First-principles data

Rb$_2$Bi$_2$S$_3$F$_2$ (C2/m) was studied in r²SCAN+rVV10 shifted to the HSE06 gap, where its n$_∞$ equals 2.64, its optical permittivity ε$_{opt}$ equals 6.98, its index of refraction n for 589 nm light equals 3.09, its double refraction at long wavelengths equals 0.750, its birefringence Δn at 589 nm equals 1.193 and its direct optical absorption onset E$_{onset}$ at 1 μm⁻¹ equals 2.16 eV.
C$_2$H$_4$Cl$_2$Pt (P-1) was studied in r²SCAN+rVV10 shifted to the HSE06 gap, where its n$_∞$ equals 1.94, its optical permittivity ε$_{opt}$ equals 3.75, its index of refraction n for 589 nm light equals 1.99, its double refraction at long wavelengths equals 0.278, its birefringence Δn at 589 nm equals 0.309 and its Abbe number equals 25.